First-principles data

| Compound | Symmetry | Case | measured | Theory | Remark | Result |
|---|---|---|---|---|---|---|
| MgZnO2 | P-4m2 | - | - | GLLB-SC | - | directionally averaged hole effective mass (harmonic mean) 1.075 mₑ |
| Mg3SeTe2 | C2/m | - | - | GGA-PBEsol | - | directionally averaged hole effective mass (harmonic mean) 0.301 mₑ |
| orthorhombic indium(III) phosphate (InPO4) | No. 62 | - | - | rSCAN | doubtful | directionally averaged hole effective mass (harmonic mean) 2.111 mₑ |
| Si2GeO6 | C2 | -3% biaxial strain in the (001) plane | - | vdW-DF2 | doubtful | directionally averaged hole effective mass (harmonic mean) 2.598 mₑ |
| AlCl3 | - | sheet, -1% biaxial strain in its plane | - | r²SCAN | doubtful | directionally averaged hole effective mass (harmonic mean) 1.883 mₑ |
| MgO | Fm-3m | +1.6% biaxial strain in the (001) plane | - | GLLB-SC | - | directionally averaged hole effective mass (harmonic mean) 1.059 mₑ |
| rhombohedral H2O6TeZr | No. 148 | - | - | GGA-PBE | doubtful | directionally averaged hole effective mass (harmonic mean) 1.123 mₑ |
| hexagonal C2SiSn | No. 186 | -1.5% uniaxial strain along [11-20] | - | LDA | - | directionally averaged hole effective mass (harmonic mean) 0.515 mₑ |
| orthorhombic MoS6Se2W3 | No. 44 | +2% biaxial strain in the (010) plane | - | PBE+D3(BJ) | - | directionally averaged hole effective mass (harmonic mean) 0.653 mₑ; strain energy Es 11.69 meV per atom; average in-plane stress (tensile positive) 5.167 GPa |
| orthorhombic Ba3O9Ti2Zr | No. 35 | - | - | GGA-PBE | doubtful | directionally averaged hole effective mass (harmonic mean) 1.250 mₑ |
| Pb3STe2 | I4/mmm | -1.6% biaxial strain in the (001) plane | - | r²SCAN | - | directionally averaged hole effective mass (harmonic mean) 0.108 mₑ; strain energy Es 6.786 meV per atom; average in-plane stress (tensile positive) -2.161 GPa |
| orthorhombic AlIn2N4Y | No. 40 | - | - | LDA | - | directionally averaged hole effective mass (harmonic mean) 3.177 mₑ; total-energy difference E − E(ordered I-4) 9.754 meV per atom |
| monoclinic S7SeW4 | No. 8 | -2.4% biaxial strain in the (100) plane, other dimensions held | - | PBE+D3(BJ) | - | directionally averaged hole effective mass (harmonic mean) 0.750 mₑ; strain energy Es 20.32 meV per atom; average in-plane stress (tensile positive) -7.883 GPa |
| monoclinic S2Se3Te3Zn8 | No. 6 | -1.5% biaxial strain in the (001) plane | - | GGA-PBE | - | directionally averaged hole effective mass (harmonic mean) 0.251 mₑ; strain energy Es 4.125 meV per atom; average in-plane stress (tensile positive) -1.739 GPa |
| monoclinic AlGa2InO6 | No. 8 | - | - | GGA-PBEsol | - | directionally averaged hole effective mass (harmonic mean) 2.733 mₑ; modulus of rigidity (Hill average) 65.28 GPa; Hill-averaged Young's modulus 172.0 GPa; Hill-averaged Poisson ratio 0.317; longitudinal sound speed in the polycrystalline material 6.564 km s⁻¹ |
| tetragonal BaO6SrZr2 | No. 123 | - | - | GGA-PBEsol | doubtful | directionally averaged hole effective mass (harmonic mean) 1.205 mₑ |
| monoclinic GaInO3 | No. 8 | -1.6% uniaxial strain along [001] | - | GGA-PBEsol | - | directionally averaged hole effective mass (harmonic mean) 1.921 mₑ; strain energy Es 1.264 meV per atom; tension-positive uniaxial stress -2.019 GPa |
| rhombohedral Bi2KLiO6 | No. 146 | - | - | GGA-PBEsol | doubtful | directionally averaged hole effective mass (harmonic mean) 2.687 mₑ |
| monoclinic Cd2MgTe4Zn | No. 6 | at 6 GPa | - | r²SCAN | - | directionally averaged hole effective mass (harmonic mean) 0.291 mₑ |
| cubic Hf2LaNaO6 | No. 225 | - | - | TPSS | doubtful | directionally averaged hole effective mass (harmonic mean) 1.505 mₑ |
| PbAl2HfO6 | P4/mmm | - | - | GGA-PBE | doubtful | directionally averaged hole effective mass (harmonic mean) 2.496 mₑ |
| trigonal GaN3Sc2 | No. 164 | - | - | GGA-PBE | - | directionally averaged hole effective mass (harmonic mean) 0.662 mₑ |
| orthorhombic O4SiSn | No. 51 | - | - | GLLB-SC | doubtful | directionally averaged hole effective mass (harmonic mean) 1.692 mₑ |
| monoclinic GeO4Si | No. 5 | -3.6% biaxial strain in the (001) plane | - | GGA-PBE | doubtful | directionally averaged hole effective mass (harmonic mean) 3.695 mₑ |
| tetragonal GeS4Sn | No. 82 | - | - | GGA-PBEsol | - | directionally averaged hole effective mass (harmonic mean) 0.562 mₑ |
| β-Zn2V2O7 | C2/m | on the lattice of Zn2As2O7 | - | GGA-PBEsol | doubtful | directionally averaged hole effective mass (harmonic mean) 2.031 mₑ |
| 33R-SiC | R3m | +3% uniaxial strain along [11-20] | unstrained SiC (phase not stated): hole mass = 1 m_e | GGA-PBEsol | - | directionally averaged hole effective mass (harmonic mean) 0.691 mₑ; strain energy Es 12.69 meV per atom; tension-positive uniaxial stress 12.89 GPa |
| La4Hf3O12 | R-3 | on the lattice of La4Ti3O12 | - | GGA-PBE | - | directionally averaged hole effective mass (harmonic mean) 2.271 mₑ |
| BaPbO3 | Imma | -1.5% uniaxial strain along [100], other dimensions held | - | GLLB-SC | doubtful: the differences between the cells may be largely numerical noise or rounding | directionally averaged hole effective mass (harmonic mean) 0.511 mₑ |
| monoclinic Al2Ga3InN6 | No. 8 | -1% uniaxial strain along [010] | - | rSCAN | doubtful | directionally averaged hole effective mass (harmonic mean) 0.646 mₑ |
| monoclinic CaMnO2 | No. 12 | - | - | LDA | doubtful | directionally averaged hole effective mass (harmonic mean) 1.308 mₑ |
| Ga2Al3As5 | R3m | -4.5% biaxial strain in the (10-10) plane | - | LDA | - | directionally averaged hole effective mass (harmonic mean) 0.146 mₑ |